- Ag1 Mg1 Pd1 Zr1 [F-43m], neutral magnesium-on-zirconium antisite, 32-atom supercell, referenced to the pure elements: DFT-HSE06 (remark: doubtful: it includes the strain energy of another functional's geometry) formation energy E_f -0.18 eV
- Cu1 La1 S2 [P2_1/c], cadmium atom occupying a copper lattice site, Cd doping level: 25%: DFT-r2SCAN calculated widest gap in the density of states around EF 0.710 eV, calculated ε(lowest unoccupied) − ε(highest occupied) 0.000 eV
- Fe1 Ni4 Pt4 [I4/mmm], (100) slab, t_film = 7.8 Å: DFT-PBEsol density of states N(E) averaged over approximately EF ± 0.2 eV 1.289 states/eV per atom, spin polarization near EF -41.42 %, maximum site-projected spin moment 2.911 μ_B
- Mo10 W1 [C2/m], (100) slab, t_film = 4.8 Å: DFT-PBEsol surface formation energy 3.32 J/m2
- Ni7 Pd1 [Fm-3m], neutral nickel-on-palladium antisite, periodic cell with 32 atoms: DFT-r2SCAN density of states N(E) averaged over approximately EF ± 0.4 eV 1.189 states/eV per atom, spin polarization near EF -76.73 %, maximum site-projected spin moment 0.861 μ_B
- C1 N3 Ti2 V2 [R-3m], phosphorus atom occupying a nitrogen lattice site (next to 6 V), sublattice concentration 1/12: DFT-r2SCAN cell length a 3.003 Å, lattice constant c 29.52 Å, average distance from the dopant site to its 6 nearest neighbors 2.352 Å, lattice volume change on a per-atom basis 4.582 %
- Nb1 Rh1 [P2/m], (001) slab, t_film = 18.0 Å: DFT-PBEsol workfunction 4.53 eV
- Al12 Ti1 [Im-3]: PBEsol+DMFT calculated band gap 0.00 eV